First-principles data

formula	space group	system	method	remark	result	measured
monoclinic PdEuKO₃(100) surface	C2/m	12.6 Å thick film	DFT-PBEsol	-	surface energy 0.60 J/m^2	-
2H-TaS₂	-	two-dimensional crystal, 1-layer	r²SCAN+D3(BJ)	-	energy of cleavage 0.43 J/m^2	-
tetragonal NbCs₂OCl₅	I4mm	neutral Cl vacancy defect (site 2 of 2), supercell of 36 atoms	DD-r²SCANH	-	calculated largest Eg near the Fermi energy 2.712 eV; total spin magnetic moment of the cell 1 μ_B; maximum site-projected spin moment 0.814 μ_B	-
monoclinic NbTaAl₂O₈	C2	-	TPSS	-	calculated largest Eg near the Fermi energy 2.939 eV; calculated energy gap between occupied and unoccupied states 2.939 eV	-
Ge2Si3	C2/c	(110) surface, 4.7 Å film, hydrogen-capped	DFT-HSE06	-	ionization potential (IP) 5.74 eV	-
CaCuAl	I4/mmm	(100) surface, 4.3 Å film	DFT-PBEsol	-	surface energy 1.03 J/m^2	-
rhombohedral SrBaTe₂	R3m	neutral Te vacancy defect (site 2 of 2), 28-atom supercell, referenced to the pure elements	DFT-PBEsol	-	formation energy 3.92 eV	-
orthorhombic ZrUCsTe₅	Pmma	neutral U vacancy defect, supercell of 32 atoms	DFT-HSE06	doubtful: the k-mesh, or the interpolation on it, may be too coarse	total spin magnetic moment of the cell 3.566 μ_B; maximum site-projected spin moment 2.042 μ_B	-
V4W5	I4/mmm	neutral V-on-W antisite (14-fold site), 27-atom cell	WC	-	near-Fermi-level density of states (DOS, window half-width ≈ 0.4 eV) 0.905 states/eV per atom	-
monoclinic SnTa₂O₆(010) surface	C2/m	3.8 Å thick film	mBEEF	-	ionization potential (IP) 6.12 eV	-
hexagonal Sn₂Al₃RuY₃	P6̄2m	-	r²SCAN+SOC	-	calculated energy gap 0.00 eV	-
hexagonal Ta(0001) surface	P6₃/mmc	13.7 Å thick film	DFT-r2SCAN	-	surface energy 3.65 J/m^2	Ta (Im-3m): mean surface energy = 2.5 J/m² (solid-vapor, at the melting point)
monoclinic Zn₂Pd₃O₈	C2/m	-	HISS	-	electron effective mass m* 0.90 m_0	-
ScTi4Rh5	P4/mmm	-	DFT-r2SCAN	-	near-Fermi-level density of states (DOS, window half-width ≈ 0.2 eV) 0.992 states/eV per atom	-
orthorhombic CdAg₂SiS₄	Pmn2₁	Co-for-Cd substitution, sublattice concentration 1/4	DFT-HSE06	-	length of lattice vector a 7.609 Å; b 7.072 Å; lattice parameter c 6.569 Å; mean dopant–neighbour distance over the 4 closest atoms 2.370 Å; relative change in volume per atom -1.868 %	-
hexagonal Y₂CN₂O₂	P6₃/mmc	B-for-C substitution, sublattice concentration 1/6	r²SCAN+rVV10	-	total spin magnetic moment of the cell 1 μ_B; maximum site-projected spin moment 0.204 μ_B	-